Task: estimate the r2SCAN result for La₁₇Al₄Ge₉N₃₃ [No. 216].
Answer: volume per atom 15.2 Å³/atom